Calculated properties

- Mo₂W (space group P-3m1), (0001) biaxial strain, ε∥ = +1%, ε⊥ = 0: EAM (force field) lowest zone-center optical phonon frequency (negative if imaginary) 155.3 cm^-1
- ScVSi2S2 (space group P4mm): SevenNet-l3i5 (machine-learned potential) lowest zone-center optical phonon frequency (negative if imaginary) 99.20 cm^-1
- CrMo₃N₄ (space group P2/m): PET-OMat-S (machine-learned potential) lowest zone-center optical phonon frequency (negative if imaginary) -140.3 cm^-1
- AgCuAl2 (space group P-6m2), -1% biaxial strain in the (0001) plane: PBEsol lowest zone-center optical phonon frequency (negative if imaginary) 73.00 cm^-1